Task: estimate the PBE0-D3(BJ) on r2SCAN+rVV10 geometries result for the reaction P-O + H2 → P-H + H-O of one molecule with one P-O bond in borophosphosilicate glass with three B and two P to 14 Si (modelled as Si28B6P4O75) (at one 1.58 Å bond picked for a low transition state, with the attacked P bonded to 4 O, and the leaving O to 1 P and 1 Si at an angle of 122° to the bond) (remark: the same calculation in r2SCAN+rVV10 missed its lab check on reaction energies; the glass is a bond-switching model; includes a settling of the glass itself).
Answer: reaction energy relative to the gas-phase molecule and the pristine glass (negative = exothermic) -0.11 eV

Q: What does r2SCAN give for a S–F defect pair (S_Si–F_i) in Si-I (lowest-energy configuration for each charge state)?
A: The relaxation volume of the defect with charge 0 is 9.6 Å³, the strain derivative of the formation energy in charge state 0 under tensile biaxial strain in the (001) plane is -74 meV/%, the rate of change of the formation energy with uniaxial-stress tensile strain along [110], q = 0, lowest value over orientations is -95 meV/% and the maximum ∂E_form/∂ε over orientations, uniaxial tension along [110] with lateral relaxation, charge state 0 is 26 meV/%.

Q: What does PW6B95-D3(BJ)//ωB97X-D3(BJ) give for the reactant complex of the gas-phase ligand exchange Cu(Me-amd) + SiH3N(CH3)2 → Cu(N(CH3)2) + SiH3N(C(CH3)(NCH3))(CH3) (singlet; Me-amd: N,N'-dimethylacetamidinate) (remark: not checked against measurements)?
A: The ΔH(298 K) relative to separated reactants is -110.8 kJ mol⁻¹.

Task: estimate the HSE06 on r2SCAN geometries result for an O atom (bonded to 4 In; to 3 In without the defect; 2.66 Å from the defect) at an O vacancy holding two H (charge +2; as one H on metal and a hydroxyl; the missing O was bonded to 3 In; nearest metals In at 1.8 Å, In at 2.2 Å, In at 2.3 Å, In at 3.7 Å and In at 3.7 Å) in amorphous In-Ga oxide (In:Ga = 3:1) (remark: such values missed their lab check; a learned potential made the glass).
Answer: electric quadrupole coupling constant C_Q of the O-17 nucleus 1.26 MHz

Task: estimate the optB88-vdW//rev-vdW-DF2 result for CH2CHCHCCH2* on NiSi(010) (Ni/Si termination, cell with b < a < c) (remark: the same calculation in rev-vdW-DF2 missed its lab check).
Answer: binding energy to the surface (negative if bound) -3.27 eV and formation energy with CH4(g) and H2(g) as reference states 3.82 eV

Task: estimate the B2GP-PLYP-D3(BJ)//ωB97X-D3(BJ) result for the gas-phase dissociation GaMe(SH) → GaMe + SH (remark: not checked against measurements).
Answer: dissociation energy at 0 K 2.05 eV

Task: estimate the r2SCAN+rVV10 result for tetragonal (P42/nmc) Hf0.5Zr0.5O2 with Sn on 37.5% of the cation sites (stress-free, one quasi-random Sn12Hf10Zr10O64 cell).
Answer: CN_eff(Sn) 5.7, mean bond distance of Sn to its bonded neighbours 2.062 angstrom, CN_eff(Hf) 5.9, mean bond distance of Hf to its bonded neighbours 2.105 angstrom, CN_eff(Zr) 6.2 and mean bond distance of Zr to its bonded neighbours 2.137 angstrom

Task: estimate the DD-PBE0 on r2SCAN+rVV10 geometries result for NaCl-type MgO (pseudomorphic (111) layer on TiN, R-3m symmetry) (remark: not checked against measurements; functionals give different space groups).
Answer: calculated energy band gap 7.9 eV

Q: What does r2SCAN give for an O atom (bonded to 1 In, 1 Ga and 2 Zn; 3.13 Å from the defect) at an O vacancy holding two H (charge +2; as one H on metal and a hydroxyl; the missing O was bonded to 1 In, 1 Ga and 1 Zn; nearest metals Ga at 1.8 Å, In at 2.4 Å, Zn at 2.5 Å, Zn at 3.0 Å and Ga at 3.6 Å) in a-InGaZnO4 (remark: not checked against measurements; a learned potential made the glass; without the cell's charged background, about 0.2 eV higher per unit of positive charge; with the core hole its sign may differ)?
A: The O 1s binding energy shift in the initial-state approximation, relative to the O mean in the pristine film is 0.03 eV and the initial-state ΔBE(O 1s) vs. the same atom without the defect is 0.12 eV.

Task: estimate the r2SCAN result for an O atom (bonded to 3 In and 1 Zn; 2.89 Å from the defect) at an O vacancy holding one H (charge +1; as H on metal; the missing O was bonded to 3 In and 1 Zn; nearest metals Zn at 1.8 Å, In at 2.1 Å, In at 2.5 Å, In at 2.6 Å and Zn at 3.6 Å) in non-crystalline In–Ga–Zn oxide with [In]:[Ga]:[Zn] = 3:1:2 (remark: such values missed their lab check; a learned potential made the glass; the sign means little, as η is near 1).
Answer: electric quadrupole coupling constant C_Q of the O-17 nucleus 2.62 MHz and EFG asymmetry parameter η 0.97

Task: estimate the DD-r2SCAN result for interstitial O in bixbyite In2O3 [Ia-3] (in its lowest form at each charge) (remark: the supercell may bias an open shell's anisotropy; not checked against measurements).
Answer: (dE_f/dε_∥)_min over orientations, (001) biaxial strain, tension positive, q = +1, E_F = E_VBM -126 meV/%, upper bound over defect orientations of the formation energy change per unit tensile biaxial strain in the (001) plane, charge +1, Fermi level at VBM -68 meV/%, minimum ∂E_form/∂ε over orientations, uniaxial tension along [110] with lateral relaxation, charge state +1, Fermi level at E_v -79 meV/% and strain coefficient of the formation energy (tension positive) for uniaxial loading along [110] with free lateral relaxation, most positive over orientations, charge +1, Fermi level at E_V -8 meV/%

Q: What does ωB97M-V without VV10//ωB97X-D3(BJ) give for gaseous RuMe4 (name: tetramethylruthenium) (remark: not checked against measurements)?
A: The mean electronic polarisability at zero frequency is 14.9 Å³.

Task: estimate the r2SCAN+rVV10 result for a freestanding HfO2 membrane with (101) faces and 3 cation layers, derived from the monoclinic P21/c polymorph (pristine surface) (remark: not checked against measurements; the film left that phase as it relaxed, and what it became depends on the search; the k-mesh can miss a band edge).
Answer: two-surface average ionization energy (IE) 7.78 eV, electron affinity E_vac − E_C (avg. of both sides) 3.32 eV and calculated energy band gap (counting any surface states) 4.5 eV

Q: What does r2SCAN-D4//ωB97X-D3(BJ) give for the gas-phase dissociative ionization e⁻ + GaMe(vinyl) → Ga(vinyl) + CH3⁺ + 2 e⁻ (remark: not checked against measurements)?
A: The 0 K thermochemical limit for the reaction is 11.55 eV.

Task: estimate the r2SCAN result for an O-vacancy complex with 2 N in place of 2 neighboring O, near the interface between amorphous Al2O3 and the amorphous InGaZnO4 beneath it (depth in a-Al2O3 = 2.0 Å, relative to interface 1) (remark: one site in one model; a lower structure may be missing; includes a wider rearrangement of the stack; not checked against measurements).
Answer: passivation reaction energy (negative if exothermic) exchanging atoms with N2 molecules and O2 molecules, Fermi level at mid-gap of amorphous InGaZnO4 8.16 eV

Q: What does r2SCAN+rVV10 with HSE06 band edges give for a C-on-As substitution in alpha-As2Se3 (Wyckoff site 4e with 3 Se neighbors at an average distance of 2.42 Å, chemical potentials set to those of the pure elements) (remark: not checked against measurements)?
A: The formation energy with the Fermi level at midgap is 3.16 eV and the q minimizing the formation energy E_f(q) at E_F = E_g/2 above the VBM is 0.00 e.

Q: What does optB88-vdW//rev-vdW-DF2 give for AlCpI2 adsorbed on Al-terminated γ-TiAl(110) (remark: the same calculation in rev-vdW-DF2 missed its lab check; some starts fell apart, so it may be short-lived)?
A: The binding energy to the surface (negative if bound) is -1.94 eV and the formation energy ΔE_f with respect to solid aluminum and gaseous CH4, HI and H2 is 1.74 eV.

Task: estimate the r2SCAN+rVV10 result for the reaction Al-N + H2 → Al-H + H-N of one molecule with one Al-N bond in AlN (amorphous) (at one 1.79 Å bond picked for a low product, with the attacked Al bonded to 4 N, and the leaving N to 3 Al at angles of 107° and 136° to the bond, in the product) (remark: a learned potential made the glass; other bonds change too; the attacked bond doesn't fully break).
Answer: q_Bader(attacked Al) 2.42 e, Bader charge of the leaving nitrogen -1.99 e, q_Bader(attacking H of the molecule) -0.82 e and Bader effective charge of the H atom that undergoes transfer 0.36 e

Task: estimate the PBE0-D3(BJ)//ωB97X-D3(BJ) result for gaseous HfCp2Me (name: bis(cyclopentadienyl)(methyl)hafnium) (remark: not checked against measurements).
Answer: ionisation energy (vertical) 5.63 eV and adiabatic ionisation potential (AIP) 5.59 eV

Q: What does harmonic transition-state theory on r2SCAN+rVV10//rev-vdW-DF2 give for the reaction MoO(acac)2(OH)* → MoO2(acac)2* + H* on Mo(110) (acac: acetylacetonate) (remark: the same calculation in rev-vdW-DF2 missed its lab check on barriers; the program warned about an electronic state; a lower minimum than the products' lies just after the saddle)?
A: The log10 of the reverse rate constant in s⁻¹ at 300 °C, per site at unit coverages is 0.4.

Q: What does HSE06 on r2SCAN geometries give for an O atom (bonded to 2 In and 1 Ga; 3.44 Å from the defect) at an O vacancy (charge 0; the missing O was bonded to 1 In and 2 Ga; nearest metals In at 1.7 Å, Ga at 1.8 Å, Ga at 2.5 Å, Ga at 3.3 Å and In at 3.4 Å) in amorphous In-Ga oxide (In:Ga = 2:1) (remark: such values missed their lab check; a learned potential made the glass; includes a lasting rearrangement of the glass)?
A: The electric quadrupole coupling constant C_Q of the O-17 nucleus is 4.78 MHz.

Task: estimate the HSE06 result for a Ge3≡Ge• dangling bond near the GeO2/Ge(001) interface (Ge side of interface 2, d = 1.4 Å) (remark: one site in one model).
Answer: total spin magnetic moment (q = 0) 1 Bohr magnetons, nearest-neighbour distance of the Ge atom (Ge–Ge), q = 0 2.491 angstrom, IAO partial charge on Ge (charge state 0) 0.12 e and maximum on-site spin moment from Hirshfeld partitioning, on Ge, charge state 0 0.46 Bohr magnetons

Task: estimate the PBE0-D3(BJ)//ωB97X-D3(BJ) result for neutral loss of NH2 on electron ionization of gaseous WO(NH2)2 (products: WO(NH2)⁺ + NH2 + 2 e⁻) (remark: not checked against measurements; a ground state's spin is unsure).
Answer: 0 K thermochemical limit for the reaction 12.10 eV

Q: What does B3LYP-D4/C-PCM give for Si(OH)3-OAl(OH)2(H2O) (solvent: water) (prior to attack on the bond marked by the dash)?
A: The Si-O bond distance (bond to the leaving group) is 1.600 angstrom.